First-principles data

LAK on r2SCAN geometries gives InAlP2(P-4m2):C_P 1.56%, 3.4×10²⁰ cm⁻³ (ordered alloy, periodically repeated neutral dopants, lattice constants fixed at the undoped r2SCAN values, no SOC) (remark: not checked against measurements) a height of the conduction valley at 0.21 of the Γ-to-Z distance above the conduction band minimum in the pristine host of 0.137 eV, a variation with doping of Ec − E_CBM for the valley at 0.21 of the way from Γ to Z of -0.012 eV, an undoped-host energy of the conduction-band valley at R measured from the conduction band minimum of 0.323 eV and a change on doping in the energy of the conduction valley at R relative to the band edge of -0.020 eV.

r²SCAN gives InAlP2 (P-4m2) with Te on 1.56% of the P sites (3.4×10²⁰ cm⁻³) (ordered alloy, periodic array of neutral dopants, at the undoped r2SCAN lattice, no spin-orbit coupling) (remark: not checked against measurements) a height of the conduction valley at 0.21 of the Γ-to-Z distance above the conduction band minimum in the pristine host of 0.133 eV, a variation with doping of Ec − E_CBM for the valley at 0.21 of the way from Γ to Z of 0.011 eV, an undoped-host energy of the conduction-band valley at R measured from the conduction band minimum of 0.264 eV and a change on doping in the energy of the conduction valley at R relative to the band edge of 0.014 eV.

LAK on r2SCAN geometries predicts that InAlP2 (P-4m2) with Zn on 3.12% of the Al sites (3.4×10²⁰ cm⁻³) (ordered alloy, periodic array of neutral dopants, at the undoped r2SCAN lattice, no spin-orbit coupling) (remark: not checked against measurements) has a height of the conduction valley at 0.21 of the Γ-to-Z distance above the conduction band minimum in the pristine host of 0.137 eV, a variation with doping of Ec − E_CBM for the valley at 0.21 of the way from Γ to Z of -0.006 eV, an undoped-host energy of the conduction-band valley at R measured from the conduction band minimum of 0.323 eV and a change on doping in the energy of the conduction valley at R relative to the band edge of -0.013 eV.